crystal  system  theory  remark  result
amorphous indium gallium zinc oxide with an atomic ratio of In:Ga:Zn = 2:1:3  In atom (bonded to 5 O at 2.14 to 2.16 Å), quenched, defect-free, sample ID 5  HSE06 on r²SCAN geometries  such values missed their lab check, which had only other elements; a learned potential made the glass  quadrupole coupling C_Q of ¹¹⁵In 249 MHz
clean Al(111)  ordered monolayer of the carboxylic acid C7H5F9O2 (R-COOH → RCOO* + ½ H2, R = 1H,1H,2H,2H-perfluorohexyl), 3.63 molecules/nm², 1 per cell  r²SCAN+rVV10 on rev-vdW-DF2 geometries  this kind of calculation missed its lab check; such changes were mostly too negative; a thicker slab binds a little more weakly  change in work function on coating 0.18 eV
B3 AlSb  Mn substitutional on Al (Mn_Al), charge state -1, 5 unpaired electrons, free-carrier scattering neglected, defect concentration 1 × 10²⁰ cm⁻³  PBEsol (partly with r²SCAN force constants) + T-matrix and Boltzmann transport  the same calculation in r2SCAN missed its lab check on dopants that give free carriers; leaves out scattering by the defect's spin or reorientation  mean phonon-defect scattering rate from the mass change alone (0.5 THz) 0.0046 ns⁻¹; mean phonon-defect scattering rate from the mass change alone (1 THz) 0.11 ns⁻¹; mean phonon-defect scattering rate from the mass change alone (1.5 THz) 2.0 ns⁻¹; mean phonon-defect scattering rate from the mass change alone (2 THz) 4.3 ns⁻¹; mean phonon-defect scattering rate from the mass change alone (3 THz) 1.2 ns⁻¹
rutile GeO2 (P42/mnm) with Ta/(Ta+Ge) = 6.25% (2.2×10²¹ cm⁻³)  periodic neutral impurities, r2SCAN lattice of the undoped host  r2SCAN meta-GGA  the same calculation in HSE06 missed its lab check; dopant states pin the Fermi level, so the carrier count is an estimate  change from spin-orbit coupling in the optical effective mass (undoped host with as many electrons in rigid bands) 0.0 %